Ba2GaBi5 in I4mm, Sb substituting for Bi (12-fold site), 1 in 20
functional: PET-OMat-S (machine-learned potential)
ΔE_sub: 0.0 eV

beta-Ge₃N₄ in P6₃/m, substitutional iron on the germanium site, 1 in 18
functional: GGA-PBEsol
ΔE_sub: 2.3 eV

HfZrNb2Si2 in I4mm, Bi substituting for Si (next to 4 Hf, 4 Nb and 1 Zr), 1 in 10
functional: r²SCAN
ΔE_sub: 2.0 eV

tetragonal As2 Rh5 Y2 in P4/mmm, substitutional silver on the rhodium site (14-fold site), 1 in 20
functional: vdW-DF-C09
remark: doubtful: it includes the strain energy of another functional's geometry
ΔE_sub: 0.1 eV

orthorhombic F1 H1 Mg1 O1 in Pnma, substitutional phosphorus on the oxygen site, 1 in 8
functional: LDA
remark: doubtful: it includes the strain energy of another functional's geometry
ΔE_sub: 8.0 eV

tetragonal Ag2 As1 S4 Zn1 in I4̄, substitutional silicon on the arsenic site, 1 in 4
functional: r2SCAN-L
remark: doubtful: it includes the strain energy of another functional's geometry
ΔE_sub: -2.7 eV

hexagonal Al1 B2 in P6/mmm, substitutional tin on the aluminum site, 1 in 8
functional: OFR2
ΔE_sub: 3.3 eV

trigonal C2 Hf1 In2 V3 in P3m1, substitutional molybdenum on the vanadium site (site 3 of 3), 1 in 12
functional: r²SCAN
ΔE_sub: 0.6 eV